crystal	space group	case	functional	density of states N(E) averaged over approximately EF ± 0.2 eV [states/eV per atom]
(10-10) Ti6Pb2O surface	P-3m1	film thickness 20.6 Å	r²SCAN	0.962